Simulation summary

Compound & Symmetry & measured & Method & Result \\
\hline
Cu$_{5}$FeO$_{8}$ & F$\bar{4}$3m, No. 216 & - & r2SCAN+U & density 5.90 g/cm³; energy above competing phases 84 meV/atom \\
Al$_{2}$SnO$_{5}$ & Cmcm, No. 63 & - & r²SCAN & density 4.79 g/cm³; energy above competing phases 98 meV/atom; cohesive energy 5.75 eV/atom \\
rock-salt PbPo & - & density 9.6 g/cm³ (halite) & r2SCAN+rVV10 & density 9.51 g/cm³; energy above competing phases -144 meV/atom; cohesive energy 3.10 eV/atom \\
TaNiTe$_{2}$ & Pmna, No. 53 & - & r2SCAN+rVV10 & density 9.07 g/cm³; energy above competing phases -4 meV/atom; cohesive energy 4.98 eV/atom; states at Fermi level 0.41 per eV per atom \\
olivine FePO$_{4}$ & - & density 3.75 g/cm³ (η, crystal structure) & r2SCAN+U & density 3.64 g/cm³; energy above competing phases -22 meV/atom \\
NiAlW2O8 & P2 & - & r2SCAN+U & density 7.76 g/cm³; energy above competing phases 38 meV/atom \\
NbMn$_{6}$Ge$_{6}$ & P6/mmm, No. 191 & - & r²SCAN & density 7.88 g/cm³; energy above competing phases 30 meV/atom; cohesive energy 3.96 eV/atom; states at Fermi level 0.24 per eV per atom \\
ReCoBe & Imma, No. 74 & - & r²SCAN & density 13.31 g/cm³; energy above competing phases 43 meV/atom; cohesive energy 5.56 eV/atom; states at Fermi level 0.70 per eV per atom \\
Li$_{4}$Ni$_{3}$Sn$_{3}$Nb$_{2}$O$_{16}$ & Cm, No. 8 & - & r2SCAN+U & density 5.38 g/cm³; energy above competing phases 40 meV/atom \\
scheelite-type RbIO$_{4}$ & - & density 3.918 g/cm³ (tetragonal, given as specific gravity) & r²SCAN & density 4.02 g/cm³; energy above competing phases 93 meV/atom; cohesive energy 2.98 eV/atom \\
Fe$_{3}$Pt$_{2}$ & I4/mmm, No. 139 & - & r²SCAN & density 13.58 g/cm³; energy above competing phases 26 meV/atom; cohesive energy 5.33 eV/atom; states at Fermi level 0.55 per eV per atom \\
La3Ni4Ge4 & Immm & - & r²SCAN & density 7.35 g/cm³; energy above competing phases -3 meV/atom; cohesive energy 4.91 eV/atom; states at Fermi level 0.76 per eV per atom \\